1. nickel monosilicide (NiSi) (No. 62), Ag diffusion by exchange with a vacancy, replacing nickel, paired with a nickel vacancy, b the shortest and c the longest axis: DFT (r2SCAN) (remark: not checked against measurements; an upper bound; activation energies built on it missed their lab check) energy barrier for migration parallel to [010] 2.63 eV, Em (3D), upper bound 2.71 eV, maximum saddle-point energy of the dopant-moving jumps, with the lowest dopant–vacancy pair as zero 1.22 eV